Computed values

r2SCAN gives a neutral Te-on-Cu antisite defect in Na2Cu2TeO6 (space group C2/m) (cell size N_atoms = 33) (remark: doubtful: the moment doesn't fit the electron count, so bands are partly filled on this k-mesh) a net spin moment of the cell of 0.569 μB and a largest spin moment on one atom of 0.591 μB.

PBE+D3 gives an isolated sheet of beta-gallium(II) telluride (1L nanosheet) an electron affinity of 3.80 eV.

MACE-MPA-0+D3(BJ) (machine-learned potential) predicts that a neutral O-site vacancy (site 4 of 4) in CdZn3O4 (space group P3m1) (supercell size: 32 atoms, reference: pure elements) has a defect formation energy of 4.47 eV.

PBE predicts that an I dopant on a Te site (site 2 of 5) in Li2SiMoTe6 (space group Cm) (1/18 substitution) (remark: doubtful) has a lattice constant b of 8.413 Å and a change in volume per atom of 3.450 %.

r2SCAN gives the (10-10) surface plane of manganese antimonide (MnSb) (space group P6_3/mmc) (d_slab = 13.8 Å) a net moment of 1.74 μB/atom.

LDA predicts that MnNiS2(10-10) (space group R-3m) (d_slab = 5.8 Å) (remark: doubtful) has a density of states within about 0.2 eV of the Fermi level of 0.597 states/eV per atom, a spin polarisation near the Fermi level of 11.96 % and a largest spin moment on one atom of 2.710 μB.

r2SCAN predicts that a Hf dopant on a Nb site in NbVO5 (space group Cm) (1/4 substitution) (remark: doubtful) has a substitution energy of 0.15 eV.

r2SCAN gives Si2GeC (space group P-4m2) (remark: doubtful: it includes the strain energy of another functional's geometry) an energy of mixing from SiC and SiGe in the F-43m structure of 454.7 meV/atom.

HSE06@PBE predicts that the (110) surface plane of gallium(III) phosphide (GaP) (d_slab = 15.4 Å) has an ionization energy of 5.74 eV. When it is measured, the ionisation energy is 5.98 eV (single crystal, (110) face, 1x1 surface).

PBE+D3(BJ) gives MgCd3O4(010) (space group Amm2) (d_slab = 13.0 Å) an electron affinity of 4.93 eV.

LDA gives Sr2AgO4 (space group I4/mmm) (remark: doubtful: it includes the strain energy of another functional's geometry) an energy of formation of -1.93 eV/atom.

PBE gives MgCdZn4O6 (space group Cm) (remark: without LO-TO splitting) a top optical phonon of 528 cm-1.

PBEsol predicts that SnSi2CGe2 (space group Imm2) (remark: doubtful: it includes the strain energy of another functional's geometry) has an energy of formation of 0.19 eV/atom.

PBE gives TiTaSi2 (space group R-3m) a volume of 16.8 Å³/atom.

PBE predicts that a neutral Sb-site vacancy in a sheet of CdSbSe3 (cell size N_atoms = 30) has a work function of 5.76 eV.

PBEsol gives RbTmS2 (space group R-3m) (remark: doubtful) a largest spin moment on one atom of 1.646 μB.

PBE gives a neutral S vacancy in Lu2CdS4 (space group I41/amd) (28-atom cell, from the pure elements) (remark: doubtful: it includes the strain energy of another functional's geometry) a defect formation energy of 3.01 eV.

PET-OMAD-S (machine-learned potential) gives CuSn4AuBi4(100) (space group C2) (d_slab = 13.2 Å) a surface energy of 0.45 J/m2.

PBEsol gives Pd4GeSi (space group C2/m) a shortest distance between two atoms of 2.433 Å.

PBE gives Ru2ZnSi(110) (space group P4/mmm) (d_slab = 4.1 Å) a density of states within about 0.2 eV of the Fermi level of 1.339 states/eV per atom.

MACE-MPA-0 (machine-learned potential) gives a Bi dopant on a Ge site in tungsten digermanide (WGe2) (space group I4/mmm) (1/18 substitution) a substitution energy of 2.50 eV.

PBE gives Mg2Zn2TeSe3 (space group Fmm2) a lattice constant a of 8.435 Å, a lattice constant b of 8.474 Å and a lattice constant c of 12.00 Å.

PBE gives a neutral Sn-site vacancy in GeSiCSn (space group R3m) (cell size N_atoms = 28) a mean outward shift of the defect site's first shell of neighbours of 0.423 Å and a largest shift of a host atom of 0.425 Å.

PBEsol predicts that Zn5S4Se(100) (space group Imm2) (d_slab = 7.7 Å) has a surface energy of 0.50 J/m2.